Simulation summary

Nb2N (diniobium nitride) (space group No. 162), Mn_i diffusion by PBEsol on r2SCAN geometries (remark: not checked against measurements) => activation energy for migration within the (001) plane 0.71 eV, Em (3D), upper bound 1.25 eV, dissolution energy of Mn at the rate-limiting saddle point (reference: bulk manganese) 5.24 eV, relative energy of the true interstitial configuration, referenced to the most stable configuration with the atom on a host site 0.07 eV, migration barrier for purely interstitial diffusion, without occupying a host lattice site 0.64 eV
α-beryllia, V_Be-mediated Ca_Be diffusion, path: the lowest for long-range travel within one plane, charge -2 by r²SCAN (remark: not checked against measurements) => activation energy for migration 2.20 eV
diffusion of the pair of substitutional Mn and a vacancy on Si sites in bulk fluorite NiSi2 by r²SCAN (remark: not checked against measurements) => diffusion barrier 1.41 eV
RuSi (ruthenium monosilicide) (space group No. 221), vacancy-assisted Re migration, on Si's site, paired with a vacancy of Si by optB86b-vdW on r2SCAN geometries (remark: not checked against measurements; activation energies built on it missed their lab check) => migration energy for three-dimensional diffusion 1.87 eV, maximum saddle-point energy of the dopant-moving jumps, with the lowest dopant–vacancy pair as zero 1.87 eV
AuAl2 (space group Fm-3m), Nb migration by the vacancy mechanism, on Al's site, paired with a vacancy of Al by optB86b-vdW on r2SCAN geometries (remark: not checked against measurements; activation energies built on it missed their lab check) => migration energy for three-dimensional diffusion 1.44 eV, maximum saddle-point energy of the dopant-moving jumps, with the lowest dopant–vacancy pair as zero 1.44 eV
diffusion of the Co vacancy along the Σ5 (310)[001] symmetric tilt grain boundary in fluorite CoSi2 by PBEsol (remark: not checked against measurements) => diffusion barrier along [001] 2.23 eV, minimum migration barrier over directions, relative to the bulk value -0.33 eV, migration barrier in the easiest direction minus the bulk's, plus the segregation energy -1.36 eV
IrO2 (iridium dioxide) (space group No. 136), Re_i diffusion by RPBE on r2SCAN geometries (remark: not checked against measurements) => diffusion barrier along [001] 0.68 eV, migration energy for three-dimensional diffusion 1.38 eV, dissolution energy of Re at the rate-limiting saddle point (reference: bulk rhenium) 4.93 eV, relative energy of the true interstitial configuration, referenced to the most stable configuration with the atom on a host site 0.36 eV, migration barrier for purely interstitial diffusion, without occupying a host lattice site 0.32 eV
HfB2 (space group P6/mmm), Ti migration by the interstitial mechanism by optB86b-vdW on r2SCAN geometries (remark: not checked against measurements) => activation energy for migration within the (001) plane 0.82 eV, migration energy for three-dimensional diffusion 0.85 eV, relative energy of the true interstitial configuration, referenced to the most stable configuration with the atom on a host site 0.17 eV, migration barrier for purely interstitial diffusion, without occupying a host lattice site 0.64 eV
diffusion of the pair of substitutional C and a vacancy on Si sites in bulk tetragonal MoSi2 by RPBE (remark: the same calculation in r2SCAN missed its lab check) => diffusion barrier 1.37 eV
diffusion of the pair of substitutional Mo and a vacancy on Ti sites along the (011) twin boundary in C54 TiSi2, with a the shortest axis and c the longest by r²SCAN (remark: not checked against measurements) => diffusion barrier along [01-1] 4.44 eV
TaN (tantalum mononitride) (space group No. 187), vacancy-assisted In migration, on N's site, paired with a vacancy of N by RPBE on r2SCAN geometries (remark: not checked against measurements; a structure wasn't relaxed in its final electronic state; activation energies built on it missed their lab check) => activation energy for migration within the (001) plane 3.80 eV, Em (3D), upper bound 4.66 eV, maximum saddle-point energy of the dopant-moving jumps, with the lowest dopant–vacancy pair as zero 2.36 eV
W2C (tungsten semicarbide) (space group No. 162), vacancy-assisted Pd migration, on W's site, paired with a vacancy of W by RPBE on r2SCAN geometries (remark: not checked against measurements; activation energies built on it missed their lab check) => diffusion barrier along [001] 3.00 eV, Em (3D), upper bound 3.17 eV, maximum saddle-point energy of the dopant-moving jumps, with the lowest dopant–vacancy pair as zero 1.33 eV
HfN (space group Fm-3m), Ge migration by the vacancy mechanism, on Hf's site, paired with a vacancy of Hf by RPBE on r2SCAN geometries (remark: not checked against measurements; activation energies built on it missed their lab check) => migration energy for three-dimensional diffusion 3.05 eV, maximum saddle-point energy of the dopant-moving jumps, with the lowest dopant–vacancy pair as zero 0.79 eV
diffusion of the pair of substitutional S and a vacancy on Si sites along the coincidence interface of tetragonal WSi2(110) with Ta-terminated WC-type TaN(0001), matched at 4:9 surface cells, rotated by 0.2°, TaN strained by 3.1% and 2.3% by PBEsol (remark: the same calculation in r2SCAN missed its lab check; an idealized interface) => diffusion barrier along [-111] 2.45 eV, in-plane migration barrier perpendicular to [-111] 2.45 eV, minimum migration barrier over directions, relative to the bulk value 1.23 eV, migration barrier in the easiest direction minus the bulk's, plus the segregation energy -0.66 eV
c-boron nitride, K_i diffusion, path: the lowest for long-range travel, charge +1 by HSE06 (remark: not checked against measurements) => activation energy for migration 1.56 eV
diffusion of the pair of substitutional Co and a vacancy on Ru sites along the Σ3 (111)[1-10] symmetric tilt grain boundary in CsCl-type RuAl by RPBE (remark: not checked against measurements) => diffusion barrier along [1-10] 2.12 eV, diffusion barrier along [11-2] 2.12 eV, minimum migration barrier over directions, relative to the bulk value 0.09 eV, migration barrier in the easiest direction minus the bulk's, plus the segregation energy -0.69 eV
TiB2 (titanium diboride) (space group No. 191), vacancy-assisted Mn migration, on Ti's site, paired with a vacancy of Ti by optB86b-vdW on r2SCAN geometries (remark: not checked against measurements; activation energies built on it missed their lab check) => activation energy for migration within the (001) plane 5.48 eV, Em (3D), upper bound 8.65 eV, maximum saddle-point energy of the dopant-moving jumps, with the lowest dopant–vacancy pair as zero 3.67 eV
Ti (space group P63/mmc), Be migration by the interstitial mechanism by PBEsol on r2SCAN geometries (remark: not checked against measurements; activation energies built on it missed their lab check) => diffusion barrier along [001] 0.44 eV, migration energy for three-dimensional diffusion 0.50 eV
NbN (niobium mononitride) (space group No. 187), Be_i diffusion by PBEsol on r2SCAN geometries (remark: not checked against measurements) => activation energy for migration within the (001) plane 4.85 eV, Em (3D), upper bound 5.38 eV, dissolution energy of Be at the rate-limiting saddle point (reference: bulk beryllium) 7.01 eV
ZrB2 (space group P6/mmm), Zn migration by the vacancy mechanism, on Zr's site, paired with a vacancy of Zr by optB86b-vdW on r2SCAN geometries (remark: not checked against measurements; activation energies built on it missed their lab check) => activation energy for migration within the (001) plane 4.43 eV, Em (3D), upper bound 8.20 eV, maximum saddle-point energy of the dopant-moving jumps, with the lowest dopant–vacancy pair as zero 0.08 eV
diffusion of the pair of substitutional Ni and a vacancy on Al sites in bulk CsCl-type IrAl by PBEsol (remark: not checked against measurements) => diffusion barrier 3.02 eV
WSi2 (tungsten disilicide) (space group No. 139), Cd_i diffusion by RPBE on r2SCAN geometries (remark: not checked against measurements; a lower, disordered structure isn't counted) => activation energy for migration within the (001) plane 1.12 eV, Em (3D), upper bound 3.25 eV
Ti3SiC2 (titanium silicocarbide) (space group No. 194), vacancy-assisted Ir migration, on Si's site, paired with a vacancy of Si by r²SCAN (remark: not checked against measurements; activation energies built on it missed their lab check) => activation energy for migration within the (001) plane 0.70 eV, maximum saddle-point energy of the dopant-moving jumps, with the lowest dopant–vacancy pair as zero 0.52 eV
Mo2C (dimolybdenum carbide) (space group No. 60), vacancy-assisted Ti migration, on Mo's site, paired with a vacancy of Mo, axes a < c < b by PBEsol on r2SCAN geometries (remark: not checked against measurements; activation energies built on it missed their lab check) => diffusion barrier along [100] 2.78 eV, upper-bound migration barrier for diffusion in the (010) plane 2.85 eV, Em (3D), upper bound 2.85 eV, maximum saddle-point energy of the dopant-moving jumps, with the lowest dopant–vacancy pair as zero 2.73 eV